Calculated properties

Crystal, Case, Method, Remark, Core-level In 3d binding-energy shift (relative to its element's mean in the defect-free film) [eV]
non-crystalline InGaZnO₄ formed by cooling at 270 kelvin per picosecond, "In atom (neighbours O at 2.09, 2.10, 2.14, 2.23, 2.26 and 2.51 Å; nearest metal Ga at 2.99 Å; 2.77 Å from the defect) at interstitial H (charge +1; as a hydroxyl; nearest metals Ga at 2.3 Å, Zn at 2.5 Å, Zn at 2.7 Å, In at 2.8 Å and In at 3.5 Å)", LAK ΔSCF on r²SCAN geometries, "not checked against measurements; a learned potential made the glass; includes a lasting rearrangement of the glass; without the cell's charged background, about 0.2 eV higher per unit of positive charge", 0.04